Computed values

DFT-r2SCAN gives an O atom (bonded to 1 In, 1 Ga and 1 Zn; 3.43 Å from the defect) at an O vacancy (charge +2; the missing O was bonded to 1 In, 1 Ga and 1 Zn; nearest metals In at 2.6 Å, Zn at 2.7 Å, Zn at 2.8 Å, Ga at 2.9 Å and In at 3.1 Å) in amorphous InGaZnO₄ generated with a cooling rate of 270 K/ps (remark: not checked against measurements; a learned potential made the glass; includes a lasting rearrangement of the glass; without the cell's charged background, about 0.2 eV higher per unit of positive charge; with the core hole its sign may differ) an O 1s binding energy shift without final-state effects, relative to the O average in the defect-free film of 0.36 eV and an initial-state O 1s core-level binding energy shift relative to the same atom in the defect-free structure of 0.32 eV.